HSE06 on r2SCAN+rVV10 geometries run on layered hexagonal AlN co-doped with 25 cat% Mg and 25 cat% Si, held flat, zero external stress, random alloy modelled by one Al24Mg12Si12N48 SQS (remark: this method missed its lab check) finished: calculated band gap (counting any defect levels) = 3.43 eV
HSE06 on r2SCAN+rVV10 geometries run on polar Pca2₁ phase of ZrO2 with 6.25 cat.% Ce, ε = +2% (biaxial), (111) film, Zr30Ce2O64 SQS supercell, uniform P reversal along the tetragonal-mediated path (remark: the tetragonal structure is distorted) finished: calculated band gap (at the transition state) = 4.06 eV
HSE06 on r2SCAN+rVV10 geometries run on perovskite SrTiO3 with 1 Hf for Ti in 4 formula units, (001) film clamped to the lattice of SrRuO3, space group P4 (remark: not checked against measurements; functionals give different space groups; for one orientation of the dopants) finished: calculated band gap = 3.60 eV
r2SCAN+rVV10 run on rutile-structured TiO2 with 2 aluminum substituted for titanium and 1 missing oxygen atom per 8 formula units, lowest-energy config. found, (110) film, ε_biaxial = +2%, SG Cm (remark: not checked against measurements) finished: calculated band gap = 2.58 eV
DFT (PBEsol) run on monoclinic P21/c Hf0.5Zr0.5O2 with 3.12% cation-site Ca doping and 1.56% of O sites vacant for charge compensation, zero external stress, random alloy modelled by one Zr16Hf15CaO63 SQS (remark: not checked against measurements) finished: calculated band gap (counting any defect levels) = 3.74 eV
optB88-vdW//rev-vdW-DF2 run on HfBr4 (hafnium(IV) bromide) in C2/c (remark: has imaginary modes; on a k-mesh that can miss the band edges) finished: calculated band gap = 3.03 eV
r2SCAN meta-GGA run on tetragonal (P42/nmc) ZrO2 with Mg on 3.12% of the cation sites and Nb on 6.25% of the cation sites, stress-free, one quasi-random Zr29Nb2MgO64 cell (remark: not checked against measurements) finished: calculated band gap (counting any defect levels) = 3.88 eV
HSE06 on r2SCAN+rVV10 geometries run on wurtzite GaN with Gd on 16.7% of the cation sites, (0001) film at +1% biaxial strain, one quasi-random Ga40Gd8N48 cell (remark: this method missed its lab check; 4f levels left out) finished: calculated band gap (counting any defect levels) = 2.96 eV
HSE06 on r2SCAN+rVV10 geometries run on polar orthorhombic (Pca21) ZrO2 with Ti on 6.25% of the cation sites, (001) film at +3% biaxial strain, one quasi-random Zr30Ti2O64 cell, lowest unconstrained path found for polarization reversal in 32 formula units finished: calculated band gap (at the transition state) = 4.78 eV
DFT (PBEsol) run on polar orthorhombic (Pca21) Hf0.5Zr0.5O2 with La on 6.25% of the cation sites and compensating vacancies on 1.56% of the O sites, (111) film at +3% biaxial strain, one quasi-random Hf15Zr15La2O63 cell (remark: not checked against measurements) finished: calculated band gap (counting any defect levels) = 3.51 eV
HSE06 on r2SCAN+rVV10 geometries run on monoclinic P21/c ZrO2 with 6.25% cation-site B doping and 1.56% of O sites vacant for charge compensation, zero external stress, random alloy modelled by one Zr30B2O63 SQS (remark: not checked against measurements) finished: calculated band gap (counting any defect levels) = 5.26 eV
DFT (PBEsol) run on t-phase HfO2 (space group P42/nmc) with 12.5 cation% La and 12.5 cation% Nb, zero external stress, random alloy modelled by one Hf24La4Nb4O64 SQS (remark: not checked against measurements) finished: calculated band gap (counting any defect levels) = 3.17 eV
DFT (PBEsol) run on monoclinic (P21/c) Hf0.5Zr0.5O2 with Gd on 12.5% and Si on 6.25% of cation sites and compensating vacancies on 3.12% of O sites, zero external stress, random alloy modelled by one Hf13Zr13Gd4Si2O62 SQS (remark: not checked against measurements; 4f levels left out) finished: calculated band gap (counting any defect levels) = 3.59 eV
HSE06 hybrid DFT run on monoclinic (P21/c) HfO2 with Ba on 3.12% of the cation sites and Nb on 6.25% of the cation sites, stress-free, one quasi-random Hf29Nb2BaO64 cell (remark: not checked against measurements) finished: calculated band gap (counting any defect levels) = 4.30 eV
HSE06 on r2SCAN+rVV10 geometries run on rs-AlN with 33.3 cation% Y, zero external stress, random alloy modelled by one Al32Y16N48 SQS (remark: this method missed its lab check) finished: calculated band gap (counting any defect levels) = 2.90 eV
HSE06 hybrid DFT run on Sb-doped wurtzite AlN with Sb on 16.7% of cation sites, zero external stress, random alloy modelled by one Al40Sb8N48 SQS (remark: this method missed its lab check) finished: calculated band gap (counting any defect levels) = 1.15 eV
HSE06 on r2SCAN+rVV10 geometries run on anatase TiO2 with 1 La for Ti and 1 Ta for Ti in 8 formula units, lowest arrangement found, stress-free, space group P1 (remark: not checked against measurements) finished: calculated band gap = 3.76 eV
r2SCAN+rVV10 run on Zn/Si co-doped zinc-blende GaN (12.5% Zn and 12.5% Si, as fractions of cation sites), zero external stress, random alloy modelled by one Ga36Zn6Si6N48 SQS (remark: the same calculation in HSE06 missed its lab check) finished: calculated band gap (counting any defect levels) = 1.90 eV
DFT-LDA run on Mg and W co-doped wurtzite GaN (6.25% and 2.08% of cation sites, respectively), zero external stress, random alloy modelled by one Ga44Mg3WN48 SQS (remark: the same calculation in HSE06 missed its lab check) finished: calculated band gap (counting any defect levels) = 1.44 eV
DFT (PBEsol) run on wurtzite AlN with Mg on 8.33% of the cation sites and Zr on 8.33% of the cation sites, (0001) film at -2% biaxial strain, one quasi-random Al40Mg4Zr4N48 cell (remark: the same calculation in HSE06 missed its lab check) finished: calculated band gap (counting any defect levels) = 2.60 eV
r2SCAN+rVV10 run on a (100) superlattice of anatase TiO2 and ZrO2, 1 and 1 cation planes in turn, stress-free, space group P21/m (remark: not checked against measurements) finished: calculated band gap = 3.03 eV
DFT (PBEsol) run on monolayer NbOCl2 in the NbOI2 structure, under +4% biaxial strain, relaxed from a polar initial structure (remark: not checked against measurements) finished: calculated band gap = 1.02 eV
r2SCAN+rVV10 run on P42/nmc-phase ZrO2 whose cation sites are 6.25% Ni and whose O sites are 3.12% vacant, the vacancies compensating the dopant, zero external stress, random alloy modelled by one Zr30Ni2O62 SQS (remark: not checked against measurements) finished: calculated band gap (counting any defect levels) = 2.86 eV
HSE06 on r2SCAN+rVV10 geometries run on monolayer MoS2 on a polar monolayer of CuGaP2Se6, 2×2 on 1×1 cells, the polar layer strained to fit, the polar layer's dipole towards MoS2, which lies on its side with the Cu (remark: not checked against measurements) finished: calculated band gap = 1.93 eV